Calculations on a native carbon interstitial in 4H-CSi (P63mc) (in its lowest form at each charge) with HSE (remark: not checked against measurements) yield a (2+/+) charge transition level above the VBM of 0.95 eV, a pressure coefficient of the (+2/+1) charge transition level with respect to the valence band edge of 4 meV/GPa and a rate of change with pressure of E_C − E_T for the (+2/+1) level of -2 meV/GPa.
Calculations on molybdenum at the lead position in O6Pb2TiZr (R3m) (on the 3a site with 9 O neighbours at a mean 2.77 Å) with G0W0 from r2SCAN + r2SCAN relaxation energies (remark: a lower state may be missing; less sure for a partly filled d or f shell; the host's gap is unsure; not converged with the cell's size; not checked against measurements) yield a (4+/3+) charge transition level above the VBM of 1.81 eV.
Calculations on a single Zn interstitial in amorphous sp² BN (mean over cells' lowest sites) with HSE06 on r2SCAN geometries (remark: not checked against measurements; the glass is a bond-switching model) yield a (2+/0) charge transition level above the VBM of 1.04 eV.
With r2SCAN with HSE06 band edges, we obtain for platinum at the zirconium position in tetragonal O2Zr (remark: spin-orbit coupling matters here, and is left out; less sure for a partly filled d or f shell; the host's gap may be too narrow) a (2−/4−) charge transition level above the VBM of 4.13 eV and a (2−/4−) charge transition level below the CBM of 1.57 eV.
Calculations on silver at the gallium position in α-Ga2O3 with r2SCAN with HSE06 band edges (remark: less sure for a partly filled d or f shell; the host's gap may be too narrow) yield a (2+/+) charge transition level above the VBM of 1.16 eV, a (2+/+) charge transition level below the CBM of 3.47 eV, a (+/0) charge transition level above the VBM of 1.59 eV, a (+/0) charge transition level below the CBM of 3.05 eV, a (0/−) charge transition level above the VBM of 2.78 eV and a (0/−) charge transition level below the CBM of 1.85 eV.
Calculations on a gallium vacancy defect in wurtzite GaN (net spin 0 μB at charge +1 and 1 μB at charge 0, in a metastable form at charge 0) with HISS (remark: the spin is unsure; may be a broken-symmetry spin state; this method missed its lab check) yield a (+/0) charge transition level above the VBM of 1.28 eV and a (+/0) charge transition level below the CBM of 2.78 eV.
Calculations on bismuth atom replacing selenium in a free-standing 1T-PtSe2 monolayer with r2SCAN+rVV10 (remark: such values missed their lab check) yield a (+/0) charge transition level above the VBM of 0.08 eV, a (+/0) charge transition level below the CBM of 1.50 eV, a (+1/0) transition level referenced to vacuum of -5.87 eV, a (0/−) charge transition level above the VBM of 0.85 eV, a (0/−) charge transition level below the CBM of 0.72 eV and a (0/-1) transition level referenced to vacuum of -5.10 eV.
Calculations on a complex of hydrogen at an interstitial site and a boron vacancy defect in c-AsB (in its lowest form at each charge) with HSE (remark: not checked against measurements) yield a (−/2−) charge transition level above the VBM of 1.10 eV, a pressure coefficient of the (-1/-2) charge transition level with respect to the valence band edge of 5 meV/GPa and a rate of change with pressure of E_C − E_T for the (-1/-2) level of -12 meV/GPa.
Calculations on lead at the silicon position in beta-N4Si3 (in its lowest form at each charge) with HSE (remark: not checked against measurements) yield a (0/2−) charge transition level above the VBM of 3.21 eV, a pressure coefficient of the (0/-2) charge transition level with respect to the valence band edge of -9 meV/GPa and a rate of change with pressure of E_C − E_T for the (0/-2) level of 22 meV/GPa.
With HSE, we obtain for substitutional N on the O site in amorphous In-Ga-O (In:Ga = 1:1) (at an O site originally bonded to Ga at 1.88 Å, Ga at 1.90 Å, In at 2.18 Å) (remark: a learned potential made the glass; not checked against measurements, and a related check on crystals missed; one site in one model; may include the glass's own relaxation) a (+/−) charge transition level above the VBM of 1.93 eV.
Calculations on scandium at the aluminum position in α-Al2O3 (R-3c) with r2SCAN with HSE06 band edges (remark: less sure for a partly filled d or f shell; the host's gap may be too narrow) yield a (0/−) charge transition level above the VBM of 7.78 eV and a (0/−) charge transition level below the CBM of 0.33 eV.
With HSE, we obtain for aluminum atom replacing tin in a free-standing 1T-SnSe2 monolayer (remark: one charge is never the lowest in HSE06 (negative U); such values missed their lab check) a (+/0) charge transition level above the VBM of 1.01 eV, a (+/0) charge transition level below the CBM of 0.51 eV, a (+1/0) transition level referenced to vacuum of -5.56 eV, a (0/−) charge transition level above the VBM of 0.39 eV, a (0/−) charge transition level below the CBM of 1.13 eV and a (0/-1) transition level referenced to vacuum of -6.19 eV.
With HSE, we obtain for Sn on B's site beside Cl on N's site in free-standing monolayer h-BN (remark: such values missed their lab check) a (+/0) charge transition level above the VBM of 1.25 eV, a (+1/0) transition level referenced to vacuum of -5.32 eV, a (0/−) charge transition level above the VBM of 3.57 eV and a (0/-1) transition level referenced to vacuum of -2.99 eV.
With G0W0 from r2SCAN + r2SCAN+rVV10 relaxation energies, we obtain for lead at the tungsten position in 2H-Se2W (remark: spin-orbit coupling matters here, and is left out; not converged with the cell's size; not checked against measurements) a (−/2−) charge transition level above the VBM of 1.13 eV.
With r2SCAN with HSE06 band edges, we obtain for argon at an interstitial site in HfO2 (Pca21) (remark: the carriers may be the host's own; a lower state may be missing; the host's gap may be too narrow; the carriers probably lie mostly on the host's atoms; the guest may have taken a host atom's site) a (2+/0) charge transition level above the VBM of 1.55 eV and a (2+/0) charge transition level below the CBM of 4.54 eV.
Calculations on N on S's site in free-standing monolayer 1T-SnS2 with r2SCAN+rVV10 (remark: such values missed their lab check) yield a (0/−) charge transition level above the VBM of 1.25 eV, a (0/−) charge transition level below the CBM of 0.70 eV and a (0/-1) transition level referenced to vacuum of -5.86 eV.
With r²SCAN, we obtain for antimony at the gallium position in GaInO4Zn (P2/m) (with its cations ordered, net spin 1 μB at charge +1 and 0 μB at charge 0) (remark: one charge is never the lowest (negative U); this method missed its lab check) a (+/0) charge transition level above the VBM of 1.57 eV and a (+/0) charge transition level below the CBM of 0.22 eV.
With HSE, we obtain for calcium at the aluminum position in Al7InN8 (Cm) (an ordered alloy, on the 2a site with 4 N neighbours at a mean 1.91 Å) (remark: the host's gap may be too narrow; not checked against measurements) a (0/−) charge transition level above the VBM of 0.85 eV and a (0/−) charge transition level below the CBM of 3.70 eV.
Calculations on interstitial H in rhombohedral YOF (R-3m) with DD-RSH-CAM (remark: a lower state may be missing; the host's gap may be too wide; this method missed its lab check) yield a (+/−) charge transition level above the VBM of 5.28 eV and a (+/−) charge transition level below the CBM of 3.25 eV.
With DD-PBE0 on r2SCAN geometries, we obtain for an extra Mo atom in porous organosilicate glass (SiCOH) with two methyl groups to three Si (mean over cells' lowest sites) (remark: not checked against measurements; the glass is a bond-switching model) a (2+/+) charge transition level above the VBM of 4.84 eV and a (+/0) charge transition level above the VBM of 6.13 eV.
Calculations on Zn on Sn's site in free-standing monolayer SnSe (puckered) with HSE (remark: one charge is never the lowest in HSE06 (negative U); such values missed their lab check) yield a (−/2−) charge transition level above the VBM of 1.59 eV, a (−/2−) charge transition level below the CBM of 0.01 eV and a (-1/-2) transition level referenced to vacuum of -3.18 eV.
With HSE, we obtain for N on S's site in 2H-WS2 (P63/mmc) (remark: may be too deep; not checked against measurements) a (0/−) charge transition level above the VBM of 0.32 eV and a (0/−) charge transition level below the CBM of 1.27 eV.
Calculations on interstitial O in amorphous In-Ga-Zn oxide (In:Ga:Zn = 3:1:2) (at a site where it rests at charge 0 as a peroxide ion, with O bonded to In at 2.12 Å, In at 2.20 Å, and O bonded to Zn at 2.03 Å, In at 2.19 Å, In at 2.27 Å) with r²SCAN (remark: a learned potential made the glass; not checked against measurements, and a related check on crystals missed; one site in one model) yield a (0/2−) charge transition level above the VBM of 0.49 eV.
With rev-vdW-DF2, we obtain for oxygen occupying an interior nitrogen site in suspended monolayer MoSi2N4 (remark: a shallow level, mostly set by the cell's size; depends on the cell's size; such values missed their lab check) a (+/0) charge transition level above the VBM of 1.37 eV, a (+/0) charge transition level below the CBM of 0.40 eV and a (+1/0) transition level referenced to vacuum of -4.21 eV.
Calculations on a complex of silicon at the aluminum position and boron at the aluminum position in wurtzite AlN (P63mc) (in its lowest form at each charge) with HSE (remark: not checked against measurements) yield a (0/−) charge transition level above the VBM of 5.14 eV, a pressure coefficient of the (0/-1) charge transition level with respect to the valence band edge of 17 meV/GPa and a rate of change with pressure of E_C − E_T for the (0/-1) level of 26 meV/GPa.
Calculations on tin at the copper position in Cu2O (Pn-3m) with HSE (remark: spin-orbit coupling matters here, and is left out) yield a (+/0) charge transition level above the VBM of 1.28 eV and a (+/0) charge transition level below the CBM of 0.75 eV.
Calculations on titanium occupying an interior sulfur site in suspended monolayer TiS3 with r2SCAN+rVV10 + spin-orbit coupling (remark: a shallow level, mostly set by the cell's size; depends on the cell's size; the same atoms are lower as another defect; such values missed their lab check) yield a (+/0) charge transition level above the VBM of 0.25 eV, a (+/0) charge transition level below the CBM of 0.27 eV and a (+1/0) transition level referenced to vacuum of -5.33 eV.
Calculations on sodium at the titanium position in tetragonal O3PbTi (P4mm) with r2SCAN with HSE06 band edges (remark: the host's gap is unsure; the carriers probably lie mostly on the host's atoms) yield a (−/3−) charge transition level above the VBM of 0.38 eV and a (−/3−) charge transition level below the CBM of 2.68 eV.
Calculations on phosphorus at the selenium position in hexagonal CdSe with DD-RSH-CAM (remark: spin-orbit coupling matters here, and is left out; a lower state may be missing; this method missed its lab check) yield a (3+/+) charge transition level above the VBM of 0.44 eV and a (3+/+) charge transition level below the CBM of 1.66 eV.
With r2SCAN+rVV10 on r2SCAN geometries, we obtain for a single La impurity atom in glassy SiOₓ with x = 1.5 (mean over cells' lowest sites) (remark: not checked against measurements; the glass is a bond-switching model) a (3+/+) charge transition level above the VBM of 0.29 eV and a (+/0) charge transition level above the VBM of 2.25 eV.
With HSE, we obtain for vanadium at the molybdenum position in 2H-MoS2 (P63/mmc) (remark: less sure for a partly filled d or f shell; this method missed its lab check) a (0/−) charge transition level above the VBM of 0.16 eV and a (0/−) charge transition level below the CBM of 1.28 eV.
Calculations on a single Cu interstitial in low-density amorphous SiO2 (mean over cells' lowest sites) with r²SCAN (remark: not checked against measurements; the glass is a bond-switching model) yield a (2+/+) charge transition level above the VBM of 0.03 eV and a (+/−) charge transition level above the VBM of 4.41 eV.